Simulation summary

At the ωB97M-V/C-PCM//B3LYP-D4 level, Sc–N bond cleavage in ScF2(H2O)-NHSc(OH)2(H2O) (a cluster model of ScN) by HF together with H3O⁺ in aqueous solution (extra explicit H2O: 3, etchant: 1 mol/L, preassociated, pathway: metal binds incoming ligand first) (remark: this method missed its lab check; the change with temperature is unreliable; the metal has fewer neighbors than in many solids, so may react far more easily than its film; the metal may hold too few waters; ωB97M-V's barriers on metals are below measured ones; forms with a further bridge, which can be much lower, were left out) shows a log10 of the Eyring rate constant per bond (s⁻¹) at 80 °C and 1 M preassociated etchant of 4.1. At the optB88-vdW//rev-vdW-DF2 level, H2* → 2 H* on the (110) facet of Mo3Si, Si-terminated and precovered with 8.9 Si per nm² (surface cell area 1.35 nm²) (remark: the same calculation in rev-vdW-DF2 missed its lab check on clean surfaces' barriers; DFT didn't follow the whole path) shows an Ea from the adsorbed reactant of 0.44 eV, a transition-state energy relative to the separately adsorbed products of 1.15 eV and a TS energy vs. gas-phase reactant of 0.35 eV. At the B2GP-PLYP-D3(BJ)//ωB97X-D3(BJ) level, the gas-phase dissociative ionization e⁻ + Ti(NMe2)3(SMe) → Ti(NMe2)2(SMe) + NMe2⁺ (rearranged) + 2 e⁻ (remark: not checked against measurements) shows a thermodynamic threshold energy at 0 K of 9.43 eV. According to LAK on r2SCAN geometries, an O atom (bonded to 1 In, 1 Ga and 1 Zn; 3.78 Å from the defect) at an O vacancy holding one H (charge +1; as H on metal; the missing O was bonded to 1 In and 2 Ga; nearest metals Ga at 1.7 Å, In at 2.7 Å, Ga at 2.9 Å, Ga at 3.0 Å and Zn at 3.1 Å) in amorphous In-Ga-Zn oxide (In:Ga:Zn = 1:2:1) (remark: such values missed their lab check; a learned potential made the glass) has a ¹⁷O quadrupole coupling constant (C_Q) of -4.56 MHz. According to hybrid DFT (HSE06), a native O interstitial adjacent to a native O interstitial (O_i–O_i) in cubic yttrium(III) oxide [Ia-3] (charge -1, spin 1/2, about C1 symmetry, nucleus: O with 1 O at 2.22 Å and 4 Y at 2.26 to 2.39 Å, part of the defect and with the most spin) (remark: this charge is never the stable one) has a ¹⁷O principal hyperfine coupling constant (smallest in magnitude) of 25.5 MHz, a principal component of A(¹⁷O) with the second-largest magnitude of 26.6 MHz, an oxygen-17 hyperfine interaction tensor eigenvalue farthest from zero of -242 MHz and an A_iso^core(¹⁷O) of 76.2 MHz. According to r2SCAN on r2SCAN+rVV10 geometries, one HF molecule in amorphous GeS2 (at one cell's lowest site, centred 2.86 Å from the nearest atom of the undisturbed glass, closest contact H to S 2.09 Å) (remark: not checked against measurements; a learned potential made the glass) has an incorporation energy relative to the isolated gas species (negative if bound) of -0.36 eV. According to TASK, near-interfacial V_O defect with one H atom added, a-HfO2 on a-SiO2 (2.0 Å deep in a-HfO2, measured from interface 1) (remark: one site in one model; shallow levels aren't counted; the passivant doesn't stay bonded at the defect; a nearby site is lower; a lower state of another sort isn't counted; includes a wider rearrangement of the stack) has a stable charge state at the VBM of amorphous HfO2 of 3 e and a stable charge state with the Fermi level at the conduction band minimum of a-HfO2 of -3 e. According to harmonic transition-state theory on rev-vdW-DF2, Mo(NH3)Br3* → Mo(HBr)(NH2)Br2* on the Mo/N-terminated β-Mo2N(001) surface (remark: this method missed its lab check on barriers; the barrier may be too low, as DFT didn't follow the whole path; the barrier may be far too high, as the path may not begin at the reactant's lowest pose) has a log10 of the forward rate constant in s⁻¹ at 200 °C of -5.7, a log10 of the forward rate constant in s⁻¹ at 300 °C of -2.4, a log10 of the forward rate constant in s⁻¹ at 400 °C of 0.0 and a log10 of the reverse rate coefficient in s⁻¹ at 300 °C of 6.7. At the PBEsol ΔSCF on r2SCAN+rVV10 geometries level, a surface O atom (bonded to 3 Cu, and to Ga of the adsorbate; 0.3 Å below the adsorbate-free surface's top heavy atom) beside reacted GaMe3 (split into C2H6Ga (on O) and CH3O (with O from the slab, with no bond to the surface)) on bare Cu2O(111) (coverage 0.81 per nm²) (remark: its lab check passed, but had no case like this; another termination may be more stable; the surface is metastable, as it has a lower form; includes a rearrangement of the slab; other products may be lower) shows an O 1s core-level binding energy (CLBE, from the surface's pre-adsorption vacuum level, aligned to one measured peak) of 536.00 eV and an O 1s binding energy shift relative to the substrate peak of -0.01 eV. At the DD-PBE0 on HSE06 geometries level, a Si-on-C antisite adjacent to a Si-on-C antisite (Si_C–Si_C) in 4H-carborundum (4H, charge +1, S=1/2, pair of h-site C positions, nearly Cs-symmetric) shows a sum of C atomic spin populations of 0.29 electrons and a sum of Si atomic spin populations of 0.71 electrons. According to DD-RSH-CAM, a Rh atom occupying an Al lattice site (Rh_Al) in ordered In0.75Al0.25As [P-43m] (alloy with ordered site occupancies) (remark: spin-orbit coupling matters here, and is left out; less sure for a partly filled d or f shell; a charge may not be stable) has a (+/2+) CTL above the VBM of 0.12 eV, a (+/2+) CTL below the CBM of 1.03 eV, a (0/+) CTL above the VBM of 0.39 eV, a (0/+) CTL below the CBM of 0.76 eV, a (-/0) CTL above the VBM of 0.59 eV and a (-/0) CTL below the CBM of 0.57 eV. According to r2SCAN+rVV10, Re_6 adsorbed on pristine β-Si3N4(0001) (lowest-energy 3D or upright configuration) (remark: the surface is metastable, as it has a lower form) has a min. d(Re–Re), intracluster of 2.24 angstrom, a min. distance to a surface nitrogen atom of 1.99 angstrom, a Bader charge transfer from the cluster to the support (positive when the cluster loses electrons) of 1.99 e, a net spin magnetization of the cluster by Hirshfeld partitioning of 0.6 μB and a binding energy of the cluster to the surface, relative to the free cluster in the same frozen geometry (positive if bound) of 19.67 eV. According to DFT (LDA), perovskite SrTiO3 with 6 Sr replaced by Pb in a supercell of 8 formula units (single quasi-random supercell, zero stress) (remark: not checked against measurements) has a ΔE vs. 0.25 SrTiO3 (perovskite) + 0.75 PbTiO3 (perovskite) of 13.3 meV per formula unit. At the r2SCAN on r2SCAN+rVV10 geometries level, a Hf atom (bonded to 4 N, and to O of the surface) of intact adsorbed Hf(NMe2)4 on clean bixbyite In2O3(111) surface (θ = 0.56 nm⁻²) shows an initial-state Bader charge of Hf (no core hole) of 2.39 e, a Hf Bader charge (core-hole state, incl. hole charge) of 2.38 e and an adsorbate Bader electron gain in the core-hole state (overstates charge transfer) of 0.24. According to RPBE//r2SCAN+rVV10, Si0.5Ge0.5(100)-(2×1) precovered with 1 ML H (one per dimer atom), after adsorptive uptake of 13.1 O/nm² (1.23 nm² surface cell) (remark: a rebuilt layer, which a real surface needn't reach; one random arrangement of the alloy; r2SCAN+rVV10 missed its lab check on level shifts) has a ΔE_vac vs. the unmodified surface (referenced to the potential deep in the slab) of 0.37 eV. At the r2SCAN on HSE06 geometries level, N on O's site next to interstitial H in MgO [Fm-3m] (charge -1, spin 1/2, about Cs symmetry, nucleus: N with 6 Mg at 2.03 to 2.06 Å, part of the defect, 3.43 Å from the atom with the most spin) (remark: this charge is never the stable one) shows a ¹⁴N quadrupole coupling constant e²qQ/h of -0.05 MHz and a spin-up minus spin-down electron count in the atom's Voronoi cell of -0.002 electrons. At the DD-r2SCAN level, a F atom occupying an O lattice site adjacent to an O vacancy defect (F_O–Vac_O) in low quartz (silicon dioxide) (M_tot = 0 μ_B at q = +1, M_tot = 1 μ_B at q = 0) (remark: one vibration describes it poorly; such values missed their lab check) shows a SHR in charge state +1, from the geometry of charge state 0 of 43, an accepting-mode phonon energy ħΩ for charge state +1, along the +1/0 configuration coordinate of 47 meV, a SHR in charge state 0, from the geometry of charge state +1 of 66, an accepting-mode phonon energy ħΩ for charge state 0, along the +1/0 configuration coordinate of 36 meV, a full width at half maximum of the emission band at 0 K for electron capture at charge +1 of 0.61 eV and an emission FWHM at 0 K for hole capture in charge state 0 of 0.64 eV. According to PBEsol ΔSCF on r2SCAN+rVV10 geometries, a C atom (in C6H17HfN2O; bonded to 3 H and N; C-N 1.45 Å) of the adsorbed product of the step O-Hf(NEtMe)3* + H2O → O-Hf(NEtMe)2(OH)* + HNEtMe (earlier: Hf(NEtMe)4 binds at O-H and loses NEtMe as HNEtMe) on a-InGaZnO4 (6.9 OH/nm²) (θ = 0.86 nm⁻²) (remark: not checked against measurements; one small patch, and a learned potential made the glass; the surface is metastable, as it has a lower form; the product may have lower forms) has a core-level shift of C 1s, referenced to C bonded to 3 H and N in isolated Hf(NEtMe)4, mean of 4 such atoms of -0.96 eV. According to hybrid DFT (HSE06), Sr on Hf's site next to Ta on Hf's site in monoclinic HfO2 [P21/c] (charge 0, spin 1/2, about C1 symmetry, nucleus: Hf with 7 O at 2.03 to 2.27 Å, 3.89 Å from the atom with the most spin) has a spin-up minus spin-down electron count in the atom's Voronoi cell of 0.006 electrons, a spin-up minus spin-down p occupation in the atom's PAW sphere of 0.001 electrons and a Nd↑ − Nd↓ in the atom's PAW sphere of 0.003 electrons. According to r2SCAN+rVV10, a cluster of 4 In atoms on adsorbate-free Si(100) in the p(2×2) buckled-dimer reconstruction (energetically preferred flat adsorption geometry) (remark: the flat form isn't level) has a min. d(In–In), intracluster of 2.91 angstrom, a min. distance to a surface silicon atom of 2.66 angstrom, a Bader charge transfer from the cluster to the support (positive when the cluster loses electrons) of 1.15 e, a net spin magnetization of the cluster by Hirshfeld partitioning of 0.0 μB and a binding energy of the cluster to the surface, relative to the free cluster in the same frozen geometry (positive if bound) of 7.78 eV. At the RPBE on rescaled r2SCAN geometries level, a free-standing 0.64 nm thick (110) film of Nb3Al [Pm-3n] (7 atomic layers, both faces Nb-terminated and cut 0.92 Å above the next Al layer) shows a Fermi-level DOS per atom of 0.913 states/(eV atom). According to r2SCAN-D4//ωB97X-D3(BJ), the reactant complex of the gas-phase protolysis Ta(CH3O)3(OH)2 + H2O → Ta(CH3O)2(OH)3 + CH3OH (singlet) (remark: not checked against measurements) has a ΔH(298 K) relative to separated reactants of -45.3 kJ/mol. At the r2SCAN+rVV10 level, the reaction 2 N (adatoms) → N2(g) (desorption of a group V dimer) at two adatoms in neighbouring hollows (bare N and bare N) on clean GaN(0001) with N adatoms, strained by −3.0% in its plane (not counting the cost of moving one adatom there from the 2×2 pattern, 0.99 nm² cell) (remark: not checked against measurements; a spin crossing wasn't calculated; its electronic state is in doubt; the forward barrier counts from a state in which a bond has already changed) shows an activation energy from an intermediate of 2.95 eV. According to LC-ωPBE-D3(BJ)/SMD//B3LYP-D4, the aqueous cleavage of the Si-Si bond of Si(OH)2-Si on an edge of a ten-atom cage cut from silicon and capped with H, as on a (100) face (a cluster model of silicon) by OH⁻ with N(CH3)4⁺ (3 further explicit waters, etchant at 1 mol/L, its parts already together, associative path) (remark: this method missed its lab check; in ωB97M-V/SMD it lies below a neighboring minimum, so is no barrier from that side) has a Gibbs free energy ΔG at 25 °C of the second transition state, in which the Si–Si bond breaks, referenced to infinitely separated reactants of 5.7 kJ/mol. According to r2SCAN+rVV10, initially clean anatase TiO2(001) after adsorption of 7.0 HCl/nm² (1.28 nm² surface cell) (remark: a rebuilt layer, which a real surface needn't reach; the starting surface has a lower form) has an average Bader charge, before surface modification, on surface Ti atoms that receive 1 added Cl of 2.29 e, a post-modification mean Bader charge of surface Ti bound to 1 added Cl of 2.31 e, an average initial length of the Ti–O back bonds left unbroken by the modification, for surface Ti atoms that bond to 1 added Cl of 1.929 angstrom and a mean bond distance from surface Ti carrying 1 added Cl to its back-bonded O neighbours, intact bonds, after modification of 1.919 angstrom. According to BEEF-vdW on rev-vdW-DF2 geometries, an ordered monolayer of the phosphonic acid C6H7O3P (R-PO(OH)2 → RPO3* + H2, R = phenyl) on clean Al(111) single-crystal surface (packing density 3.63 molecules/nm², 1 per supercell) (remark: not checked against measurements) has a substrate work function before coating of 4.29 eV. At the r2SCAN ΔSCF on r2SCAN+rVV10 geometries level, a C atom (in C2H6In; bonded to 3 H and In; one of 2 alike) of reacted InMe3 (split into C2H6In (on O) and CH3 (on Al)) on clean surface of Al2O3 in the amorphous phase (θ = 0.90 nm⁻²) (remark: its lab check passed, but had no case like this; one small patch, and a learned potential made the glass; other products may be lower) shows a C 1s core-level binding energy (CLBE, from the surface's pre-adsorption vacuum level, aligned to one measured peak) of 289.37 eV. At the binary-encounter-Bethe (BEB) theory on G0W0 levels//ωB97X-D3(BJ) level, gaseous Si(allyl)H3 (name: (allyl)silane) (remark: not checked against measurements) shows a σ_ion (total, electron impact, 10 eV) of 0.0563 Å², a σ_ion (total, electron impact, 12 eV) of 0.371 Å², a σ_ion (total, electron impact, 15 eV) of 1.80 Å², a σ_ion (total, electron impact, 20 eV) of 4.78 Å², a σ_ion (total, electron impact, 30 eV) of 9.02 Å² and a σ_ion (total, electron impact, 50 eV) of 12.1 Å². According to hybrid DFT (HSE06), an O vacancy near the interface of HfO2/SiO2 on Si(001) (model 2) (4.6 Å into the amorphous HfO2 from interface 3, the second interface of SiO2 with HfO2, at a site bonded to 3 Hf, Fermi level at the VBM of Si, against O2 molecules) (remark: one site in one model; a lower structure may be missing; not checked against measurements) has a formation energy (q = +2) of 3.88 eV. At the rev-vdW-DF2 level, Rh(CH2CHCH2)(CO)2* + O* → Rh(CO)2* + CH2CHCH2O* over Rh(111) at an O precoverage of 7.9 per nm² (surface cell area 1.01 nm²) (remark: this method missed its lab check on clean surfaces' barriers; the layer rearranges into a higher form than its reference, and a lower one may exist; the barrier may be too high, as the path starts above the reactants' lowest state; the search may have missed a lower arrangement of the layer; the barrier may be too low, as DFT didn't follow the whole path; DFT didn't follow the whole path) shows a reaction barrier referenced to the separately adsorbed reactants of 2.29 eV. At the B2GP-PLYP-D3(BJ)//ωB97X-D3(BJ) level, the gas-phase dissociative ionization e⁻ + AsCl2(OiPr) → AsCl2 + OiPr⁺ (rearranged) + 2 e⁻ (remark: not checked against measurements) shows a thermodynamic threshold energy at 0 K of 8.92 eV. At the DFT (r2SCAN) level, Pca2₁ ZrO2 with Ga on 9.38% and V on 9.38% of the cation sites (σ = 0, Zr26Ga3V3O64 SQS (one configuration), monodomain, direction 1 = longest axis, direction 3 = +P defined from the fluorite structure) (remark: not checked against measurements; the polar phase is strongly distorted) shows an elastic stiffness coefficient c11 (Voigt notation) of 179 GPa, an elastic stiffness coefficient c22 (Voigt notation) of 345 GPa, an elastic stiffness coefficient c33 (Voigt notation) of 350 GPa, an elastic stiffness coefficient c23 (Voigt notation) of 135 GPa, an elastic stiffness coefficient c13 (Voigt notation) of 67 GPa and an elastic stiffness coefficient c12 (Voigt notation) of 90 GPa.